Simulation summary

r²SCAN run on Sr2CuF7 (space group C2/c) finished: dE_g/dP = -4.7 meV/GPa, calculated volumetric deformation potential of the energy gap = 0.16 eV, calculated V(∂Eg^dir/∂V) = 0.48 eV, bulk modulus = 33.6 GPa
r²SCAN run on AgCrZrS4 (space group Imma) finished: dE_g/dP = -28.5 meV/GPa, calculated volumetric deformation potential of the energy gap = 2.24 eV, calculated V(∂Eg^dir/∂V) = 2.24 eV, slope of ln(magnetic moment) vs. ln(volume) = 0.42, bulk modulus = 78.7 GPa